Task: estimate the SevenNet-l3i5+D3(BJ) (machine-learned potential) result for trigonal ordered Mg0.75Hg0.25O (P3m1).
Answer: ΔEf -2.02 eV per atom